ωB97M-V/SMD//B3LYP-D4 gives the Si-N bond-breaking reaction in wet etching of silicon nitride by aqueous HF plus H3O⁺ (cluster model Si(OH)3-N(SiH3)2) (3 additional explicit water molecules, 1 M preassociated etchant, associative pathway) (remark: this method missed its lab check) a Gibbs energy of the reactant complex relative to the separated reactants (25 °C) of 18.4 kJ/mol. LC-ωPBE-D3(BJ)/SMD//B3LYP-D4 predicts that the aqueous oxidation of the In-N bond of InCl2(H2O)-NH2 (a cluster model of InN) by Br2 (3 further explicit waters, etchant at 1 mol/L, multistep oxidation) (remark: this method missed its lab check; includes the metal's uptake of water; the metal may hold too few waters) has a Gibbs energy of the reactant complex relative to the separated reactants (25 °C) of 16.3 kJ/mol, a Gibbs energy of the first intermediate relative to the separated reactants (with the bond whole and no new group other than water on the metal, 25 °C) of 9.4 kJ/mol, a Gibbs energy of the second intermediate relative to the separated reactants (with the bond whole and no new group other than water on the metal after the oxidant has split, 25 °C) of -20.4 kJ/mol, a Gibbs energy of the third transition state relative to the separated reactants (In-Br forms, 25 °C) of 6.8 kJ/mol, a Gibbs energy of the third intermediate relative to the separated reactants (with the bond whole and a new group other than water on the metal after the oxidant has split, 25 °C) of -26.7 kJ/mol and a Gibbs energy of the fourth transition state relative to the separated reactants (In-N breaks, 25 °C) of 5.6 kJ/mol. r2SCAN-D4/SMD//B3LYP-D4 predicts that the breaking of the W-O bond in a cluster model of WO3, WO2(OH)-OWO2OH, on reaction with F⁻ in the aqueous phase (pathway with the entering group first bound to the metal, at 1 M etchant with 6 more explicit waters) (remark: this method missed its lab check; includes the metal's uptake of water; the metal may hold too few waters; forms with a further bridge, which can be much lower, were left out) has a Gibbs energy of the reactant complex relative to the separated reactants (25 °C) of -86.8 kJ/mol, a Gibbs energy of the first transition state relative to the separated reactants (W-F forms, 25 °C) of -63.6 kJ/mol, a Gibbs energy of the intermediate relative to the separated reactants (with the bond whole and a new group other than water on the metal, 25 °C) of -108.4 kJ/mol, a Gibbs energy of the second transition state relative to the separated reactants (W-O breaks, 25 °C) of -64.9 kJ/mol and a Gibbs energy of the product complex relative to the separated reactants (25 °C) of -84.4 kJ/mol. ωB97M-V/SMD//B3LYP-D4 predicts that aqueous-phase H3PO4 attack cleaving the Ge–N linkage of the GeF3-NHGe(OH)3 cluster representing an oxidized germanium nitride surface (3 extra explicit H2O, [etchant] = 1 M, associative pathway) (remark: this method missed its lab check) has a Gibbs energy of the reactant complex relative to the separated reactants (25 °C) of 20.2 kJ/mol, a Gibbs energy of the first intermediate relative to the separated reactants (adduct, 25 °C) of -33.4 kJ/mol, a Gibbs energy of the second transition state relative to the separated reactants (H transfer, 25 °C) of -6.4 kJ/mol, a Gibbs energy of the second intermediate relative to the separated reactants (adduct, 25 °C) of -13.7 kJ/mol, a Gibbs energy of the third intermediate relative to the separated reactants (adduct, 25 °C) of -73.4 kJ/mol and a Gibbs energy of the fourth transition state relative to the separated reactants (H transfer, 25 °C) of -69.5 kJ/mol.